HSE06 gives Al substituting for Zn neighboring a Zn vacancy defect in ZnGaInO4 in No. 10 (Ga and Zn ordered in rows, charge 0, spin 1/2, about C1 symmetry, nucleus: Al with 5 O at 1.81 to 1.98 Å, part of the defect, 4.08 Å from the atom with the most spin) (remark: this charge is never the stable one; the isotropic part lacks core polarization) an isotropic ²⁷Al hyperfine coupling a of -0.15 MHz and an axial ²⁷Al hyperfine coupling b (A∥ = a + 2b) of 0.25 MHz.